DFT results

At the r2SCAN meta-GGA level, tetragonal ScIn₃S₆ (I4₁/amd) shows a bulk modulus K of 58 GPa.